crystal, symmetry, system, method, remark, result
α-Al2O3, R-3c, "Pb on Al's site, charge 0, spin 1/2, about C3 symmetry, nucleus: O with 3 Al at 1.84 to 1.96 Å and 1 Pb at 2.33 Å, 2.33 Å from the atom with the most spin, mean of 3 alike", DD-PBE0 on HSE06 geometries, -, isotropic hyperfine parameter a for ¹⁷O -24.6 MHz; uniaxial hyperfine constant b of the oxygen-17 nucleus (A∥ = a + 2b) -7.62 MHz; CQ(¹⁷O) 2.23 MHz; atomic spin population (Voronoi partitioning) 0.043 electrons
zircon (ZrSiO4), -, "substitutional P impurity at the Si site adjacent to a vacancy on the O sublattice (P_Si–V_O), charge 0, spin 1/2, about Cs symmetry, nucleus: O with 1 Si at 1.63 Å and 2 Zr at 2.12 to 2.28 Å, 5.77 Å from the atom with the most spin", r2SCAN on HSE06 geometries, in a test radical the isotropic part was over 25% off the all-electron value, isotropic hyperfine parameter a for ¹⁷O -14.1 MHz; uniaxial hyperfine constant b of the oxygen-17 nucleus (A∥ = a + 2b) -0.79 MHz
beta-Ga2O3, -, "substitutional Be impurity at the Ga site adjacent to a substitutional Mg impurity at the Ga site (Be_Ga–Mg_Ga), charge -1, spin 1/2, on the Ga site with 4 O at a mean 1.84 Å and the Ga site with 6 O at a mean 2.00 Å, about C1 symmetry, nucleus: O with 3 Ga at 1.86 to 1.96 Å, 2.61 Å from the atom with the most spin", DD-PBE0 on HSE06 geometries, -, isotropic hyperfine parameter a for ¹⁷O -19.9 MHz; uniaxial hyperfine constant b of the oxygen-17 nucleus (A∥ = a + 2b) -14.6 MHz; CQ(¹⁷O) 4.43 MHz; atomic spin population (Voronoi partitioning) 0.081 electrons
ferroelectric orthorhombic HfO2, -, "substitutional C impurity at the O site adjacent to a substitutional Si impurity at the Hf site (C_O–Si_Hf), charge +1, spin 1/2, on the O site with 4 Hf at a mean 2.18 Å, about C1 symmetry, nucleus: O with 1 C at 1.43 Å and 3 Hf at 2.13 to 2.36 Å, 1.43 Å from the atom with the most spin", r2SCAN on HSE06 geometries, the electron may be partly the host's own; in a test radical the isotropic part was over 25% off the all-electron value, isotropic hyperfine parameter a for ¹⁷O -19.7 MHz; uniaxial hyperfine constant b of the oxygen-17 nucleus (A∥ = a + 2b) -14.0 MHz
rutile GeO2, P42/mnm, "Al on Ge's site next to N on O's site, charge +1, spin 1/2, about C1 symmetry, nucleus: O with 3 Ge at 1.85 to 1.92 Å, 2.5 Å from the atom with the most spin", HSE06, this charge is never the stable one, isotropic hyperfine parameter a for ¹⁷O -5.05 MHz; uniaxial hyperfine constant b of the oxygen-17 nucleus (A∥ = a + 2b) -3.22 MHz; CQ(¹⁷O) 7.79 MHz; asymmetry parameter of the electric-field-gradient (EFG) tensor 0.08; atomic spin population (Voronoi partitioning) 0.015 electrons; spin-up minus spin-down s occupation in the atom's PAW sphere 0.001 electrons
bixbyite In2O3, -, "substitutional Zr impurity at the In site adjacent to a F interstitial (Zr_In–F_i), charge +1, spin 1/2, on the In site with 6 O at a mean 2.19 Å, about C1 symmetry, nucleus: O with 2 In at 2.13 to 2.33 Å, 1 Zr at 2.14 Å and 1 F at 2.23 Å, with the most spin", r2SCAN on HSE06 geometries, "a lower, rearranged state exists; in a test radical the isotropic part was over 25% off the all-electron value", isotropic hyperfine parameter a for ¹⁷O -97.5 MHz; uniaxial hyperfine constant b of the oxygen-17 nucleus (A∥ = a + 2b) -117 MHz
low quartz (SiO2), -, "substitutional Ge impurity at the Si site adjacent to a Cu interstitial (Ge_Si–Cu_i), charge +2, spin 1/2, about C1 symmetry, nucleus: O with 2 Si at 1.68 to 1.69 Å and 1 Cu at 1.90 Å, 1.9 Å from the atom with the most spin", DD-PBE0 on HSE06 geometries, -, isotropic hyperfine parameter a for ¹⁷O -29.2 MHz; uniaxial hyperfine constant b of the oxygen-17 nucleus (A∥ = a + 2b) -7.73 MHz; CQ(¹⁷O) 5.24 MHz; atomic spin population (Voronoi partitioning) 0.036 electrons
Hf1 O4 Zr1, Pc, "substitutional Al impurity at the Zr site adjacent to a substitutional F impurity at the O site (Al_Zr–F_O), polar orthorhombic phase, Hf and Zr in alternate (001) planes, charge +1, spin 1/2, on the O site with 2 Hf and 1 Zr at a mean 2.11 Å, about C1 symmetry, nucleus: O with 1 Al at 1.97 Å, 1 Zr at 2.08 Å, 1 Hf at 2.23 Å and 1 O at 2.27 Å, 2.27 Å from the atom with the most spin", HSE06, "a lower, rearranged state exists", isotropic hyperfine parameter a for ¹⁷O -53.4 MHz; uniaxial hyperfine constant b of the oxygen-17 nucleus (A∥ = a + 2b) -41.8 MHz; CQ(¹⁷O) -3.20 MHz; asymmetry parameter of the electric-field-gradient (EFG) tensor 0.30; atomic spin population (Voronoi partitioning) 0.251 electrons; spin-up minus spin-down s occupation in the atom's PAW sphere 0.008 electrons
baddeleyite (ZrO2), -, "substitutional Pb impurity at the Zr site (Pb_Zr), charge +1, spin 1/2, about C1 symmetry, nucleus: O with 2 Zr at 2.08 to 2.13 Å, 1 O at 2.31 Å and 1 Pb at 2.49 Å, with the most spin", DD-PBE0 on HSE06 geometries, -, isotropic hyperfine parameter a for ¹⁷O -46.0 MHz; uniaxial hyperfine constant b of the oxygen-17 nucleus (A∥ = a + 2b) -84.1 MHz; CQ(¹⁷O) -10.2 MHz; atomic spin population (Voronoi partitioning) 0.538 electrons
cubic Y2O3, -, "substitutional Al impurity at the Y site (Al_Y), charge +1, spin 1/2, on the Y site with 6 O at a mean 2.28 Å, about C1 symmetry, nucleus: O with 1 Al at 1.87 Å and 3 Y at 2.39 to 2.57 Å, 2.77 Å from the atom with the most spin", PBEsol on HSE06 geometries, -, isotropic hyperfine parameter a for ¹⁷O -6.63 MHz; uniaxial hyperfine constant b of the oxygen-17 nucleus (A∥ = a + 2b) -20.6 MHz; CQ(¹⁷O) -1.77 MHz; atomic spin population (Voronoi partitioning) 0.137 electrons
zinc-blende GaP, F-43m, "substitutional O impurity at the P site adjacent to a substitutional Zn impurity at the Ga site (O_P–Zn_Ga), charge -1, spin 1/2, about Cs symmetry, nucleus: O with 2 Ga at 1.94 Å and 1 Zn at 2.12 Å, part of the defect, 2.75 Å from the atom with the most spin", HSE06, this charge is never the stable one, isotropic hyperfine parameter a for ¹⁷O -177 MHz; uniaxial hyperfine constant b of the oxygen-17 nucleus (A∥ = a + 2b) -8.43 MHz; CQ(¹⁷O) 5.41 MHz; asymmetry parameter of the electric-field-gradient (EFG) tensor 0.61; atomic spin population (Voronoi partitioning) 0.102 electrons; spin-up minus spin-down s occupation in the atom's PAW sphere 0.019 electrons
hafnon (HfSiO4), -, "substitutional P impurity at the Si site adjacent to a vacancy on the Si sublattice (P_Si–V_Si), charge 0, spin 1/2, about C1 symmetry, nucleus: O with 1 Si at 1.63 Å and 2 Hf at 2.13 to 2.23 Å, 2.66 Å from the atom with the most spin", DD-PBE0 on HSE06 geometries, -, isotropic hyperfine parameter a for ¹⁷O -6.76 MHz; uniaxial hyperfine constant b of the oxygen-17 nucleus (A∥ = a + 2b) -3.18 MHz; atomic spin population (Voronoi partitioning) 0.016 electrons
rutile SnO2, P42/mnm, "substitutional Cd impurity at the Sn site (Cd_Sn), charge -1, spin 1/2, about C2h symmetry, nucleus: O with 2 Sn at 2.01 Å and 1 Cd at 2.16 Å, 3.05 Å from the atom with the most spin, mean of 2 alike", DD-PBE0 on HSE06 geometries, -, isotropic hyperfine parameter a for ¹⁷O -23.4 MHz; uniaxial hyperfine constant b of the oxygen-17 nucleus (A∥ = a + 2b) -15.0 MHz; CQ(¹⁷O) 6.87 MHz; atomic spin population (Voronoi partitioning) 0.088 electrons
periclase (MgO), -, "substitutional Na impurity at the Mg site adjacent to a vacancy on the Mg sublattice (Na_Mg–V_Mg), charge 0, spin 3/2, about Cs symmetry, nucleus: O with 5 Mg at 2.13 to 2.22 Å, 2.9 Å from the atom with the most spin", PBEsol on HSE06 geometries, -, isotropic hyperfine parameter a for ¹⁷O -7.76 MHz; uniaxial hyperfine constant b of the oxygen-17 nucleus (A∥ = a + 2b) -21.2 MHz; CQ(¹⁷O) -7.24 MHz; atomic spin population (Voronoi partitioning) 0.473 electrons
hexagonal La2O3, P-3m1, "substitutional N impurity at the O site adjacent to a substitutional N impurity at the O site (N_O–N_O), charge +2, spin 1, on the O site with 6 La at a mean 2.73 Å and the O site with 4 La at a mean 2.39 Å, about Cs symmetry, nucleus: O with 4 La at 2.36 to 2.42 Å, 3.15 Å from the atom with the most spin, mean of 2 alike", r2SCAN on HSE06 geometries, in a test radical the isotropic part was over 25% off the all-electron value, isotropic hyperfine parameter a for ¹⁷O -1.73 MHz; uniaxial hyperfine constant b of the oxygen-17 nucleus (A∥ = a + 2b) -0.83 MHz
rutile TiO2, P42/mnm, "Tc on Ti's site, charge +1, spin 1, about C2 symmetry, nucleus: O with 2 Ti at 1.95 to 1.96 Å and 1 Tc at 1.99 Å, 1.99 Å from the atom with the most spin, mean of 2 alike", HSE06, -, isotropic hyperfine parameter a for ¹⁷O -1.37 MHz; uniaxial hyperfine constant b of the oxygen-17 nucleus (A∥ = a + 2b) 3.79 MHz; atomic spin population (Voronoi partitioning) 0.089 electrons; spin-up minus spin-down s occupation in the atom's PAW sphere 0.001 electrons; net p-electron spin within the atom's projector augmented-wave sphere 0.053 electrons
tetragonal SrTiO3, I4/mcm, "Os on Ti's site, charge +2, spin 1, about C1 symmetry, nucleus: O with 2 Ti at 1.87 to 2.05 Å and 2 Sr at 2.69 to 2.70 Å, 4.29 Å from the atom with the most spin", r2SCAN on HSE06 geometries, some of the distortion may be the host's own; in a test radical the isotropic part was over 25% off the all-electron value, isotropic hyperfine parameter a for ¹⁷O -1.01 MHz; uniaxial hyperfine constant b of the oxygen-17 nucleus (A∥ = a + 2b) -0.86 MHz
sinoite (Si2N2O), -, "substitutional Bi impurity at the Si site (Bi_Si), charge -2, spin 1/2, about C1 symmetry, nucleus: O with 2 Si at 1.61 to 1.66 Å, 5.27 Å from the atom with the most spin", DD-PBE0 on HSE06 geometries, this charge is never the stable one, isotropic hyperfine parameter a for ¹⁷O -4.69 MHz; uniaxial hyperfine constant b of the oxygen-17 nucleus (A∥ = a + 2b) -1.08 MHz; CQ(¹⁷O) -4.93 MHz; atomic spin population (Voronoi partitioning) 0.007 electrons
wurtzite ZnO, P63mc, "substitutional Cu impurity at the Zn site adjacent to a substitutional Li impurity at the Zn site (Cu_Zn–Li_Zn), charge 0, spin 1, about Cs symmetry, nucleus: O with 1 Cu at 1.92 Å and 3 Zn at 1.98 to 2.00 Å, 1.92 Å from the atom with the most spin", HSE06, -, isotropic hyperfine parameter a for ¹⁷O -4.49 MHz; uniaxial hyperfine constant b of the oxygen-17 nucleus (A∥ = a + 2b) 3.96 MHz; CQ(¹⁷O) 1.03 MHz; asymmetry parameter of the electric-field-gradient (EFG) tensor 0.21; atomic spin population (Voronoi partitioning) 0.090 electrons; spin-up minus spin-down s occupation in the atom's PAW sphere 0.002 electrons